First-principles data

[r2SCAN0] Cd2Re2O7 (Fd-3m): spin magnetic moment of Re = 0.99 μB